Crystal; Space group; System; Functional; Remark; Result; experiment
Ni12Ga4N3; Im-3m; -; DFT-r2SCAN; -; "mass per unit volume 8.43 g cm⁻³; E_coh 4.47 eV per atom; DOS at the Fermi level 0.34 per eV per atom"; -
MgN4TiZr2; #131; -; DFT-r2SCAN; -; compression modulus 248 GPa; -
BiPd3(101) slab; #51; -; DFT-r2SCAN; -; surface energy 1.06 J/m2; -
CuGe8Rh7; #6; -; DFT-r2SCAN; -; V/N 15.1 Å³ per atom; -
BeNi(110) slab; #221; non-spin-polarized; DFT-r2SCAN; -; electron work function 5.22 eV; -
CCr2Ge MAX phase; -; -; DFT-PBEsol; -; "mass per unit volume 7.22 g cm⁻³; decomposition energy (negative if stable) -4 meV per atom; DOS at the Fermi level 0.75 per eV per atom"; density = 6.88 g/cm³ (theoretical density from lattice parameters)
HfZrNi2Ge2; P-4m2; -; DFT-r2SCAN; -; V/N 16.6 Å³ per atom; -
NaRb2(20-23) slab; #194; -; r²SCAN+rVV10; perhaps lowered by a distortion; surface energy 0.10 J/m2; -
Al4GaGeRu4; #38; -; DFT-r2SCAN; -; "modulus of elasticity in shear 108 GPa; modulus of elasticity 275 GPa"; -
OS3Si; #82; -; DFT-HSE06; -; calculated direct gap E_g^dir 3.78 eV; -
O3PbTc; #15; -; DFT-r2SCAN; -; "modulus of elasticity in shear 55 GPa; modulus of elasticity 145 GPa"; -
As2Be2Ca(103) slab; #139; -; r²SCAN+rVV10; -; surface energy 0.59 J/m2; -